Simulation summary

DFT-r2SCAN predicts that N at an interstitial site in SrAl5 (No. 191) has a net spin moment change of the simulation cell after inserting one nitrogen atom of 0.00 Bohr magnetons.
DFT-r2SCAN predicts that N at an interstitial site in Y2Ir2Si (No. 15) has a net spin moment change of the simulation cell after inserting one nitrogen atom of 0.00 Bohr magnetons.
DFT-r2SCAN predicts that N at an interstitial site in Hf3C2O (No. 12) has a net spin moment change of the simulation cell after inserting one nitrogen atom of 0.00 Bohr magnetons.
DFT-r2SCAN gives interstitial N in TiSiO4 (F-43m) a net spin moment change of the simulation cell after inserting one nitrogen atom of 1 Bohr magnetons.
DFT-r2SCAN predicts that N at an interstitial site in Ba2Hf3O8 (No. 12) has a net spin moment change of the simulation cell after inserting one nitrogen atom of 1 Bohr magnetons.
DFT-r2SCAN gives a native N interstitial in Zr5Al3N (No. 193) a net spin moment change of the simulation cell after inserting one nitrogen atom of 0.00 Bohr magnetons.